First-principles data

tetragonal IrCo5Fe2 (space group #139) by DFT (r2SCAN) => principal component of the electric field gradient at the iridium site -0.03 ×10²¹ V/m²
Ba3NiO4 (space group R-3) by r2SCAN+U => principal component of the electric field gradient at the barium site -10.4 ×10²¹ V/m², EFG asymmetry parameter η at the Ba site 0.94, Ba NQCC (absolute value) 59.3 MHz, Ba NQR frequency ν_NQR (highest line) 33.7 MHz, principal component of the electric field gradient at the nickel site -5.79 ×10²¹ V/m², EFG asymmetry parameter η at the Ni site 0.00